First-principles data

PBE run on CdHgTe2 [P-4m2] finished: cell length a = 4.700 Å, c = 6.625 Å, density = 6.447 g/cm³, mean NN distance = 2.872 Å